DFT results

Compound & Symmetry & Case & Theory & Remark & Binding energy E$_b$ between the vacancy and the N interstitial (zero-point vibrations omitted, positive if binding is favourable) [eV] & N–vacancy binding energy (relative to interstitial N, positive for attraction, with r2SCAN ZPE correction) [eV] \\
\hline
RuTi & Pm-3m & N trapped at a vacancy of Ti, N next to 1 Ru and 4 Ti, one Ru atom moved from its own site to a site of Ti & r²SCAN+rVV10 on rescaled r²SCAN geometries & not checked against measurements & 0.51 & 0.51 \\
nickel disilicide (NiSi$_2$) & Fm$\bar{3}$m & N bound to the Ni vacancy, N coordinated by 3 Si & PBEsol on rescaled r²SCAN geometries & not checked against measurements & 1.18 & 1.19 \\